Compound & Symmetry & Case & Theory & Result \\
\hline
ScSbO4 & P21/c & - & PBEsol & polycrystalline transverse sound velocity 4.211 km s⁻¹; elastic Debye temperature θD 612.4 K \\
gamma-CuTi-type TiAg & - & +0.8% uniaxial strain along [110] & LDA & electronic DOS in a window of about ±0.2 eV centered on the Fermi energy 0.505 states/eV per atom; average vF 3.651 10⁵ m/s \\
Ga2In2As3Sb & #42 & - & AK13 & average electron effective mass 0.04 m0 \\
Ca3S2Te & P-3m1 & - & PBEsol+D3(BJ) & calculated energy band gap 0.92 eV \\
Hf2MoIn & #123 & - & PET-OMat-S (machine-learned potential) & second-order elastic constant C44 65.30 GPa; VRH Poisson's ratio 0.293; polycrystalline longitudinal sound velocity 4.058 km s⁻¹; polycrystalline transverse sound velocity 2.197 km s⁻¹; elastic Debye temperature θD 267.7 K \\
barium zirconium selenide (BaZrSe3) & #221 & - & HSE06 & calculated energy band gap 0.66 eV \\
ScHf2N3 & P-3m1 & - & r2SCAN & atomic volume 11.5 Å3/atom \\
La5P4As & #71 & - & MS0 & ΔHf -1.69 eV per atom \\
KRhSe2 & R-3m & - & HSE06 & calculated direct gap Eg,dir 1.942 eV; isotropic shear modulus μ (Hill approximation) 32.76 GPa; aggregate Young's modulus Y (VRH) 82.89 GPa; second-order elastic constant C11 132.7 GPa; second-order elastic constant C12 37.58 GPa; second-order elastic constant C13 33.68 GPa \\
AgIr2CuAl4 & #99 & - & HSE06 & calculated energy band gap 0.00 eV \\
W2MoB2 & #127 & - & LAK & electronic DOS in a window of about ±0.2 eV centered on the Fermi energy 0.393 states/eV per atom \\
α-CdSO4 & Pmn21 & at 2 GPa & r2SCAN & isotropic shear modulus μ (Hill approximation) 32.38 GPa; aggregate Young's modulus Y (VRH) 86.46 GPa; VRH Poisson's ratio 0.335; polycrystalline longitudinal sound velocity 5.191 km s⁻¹; polycrystalline transverse sound velocity 2.586 km s⁻¹ \\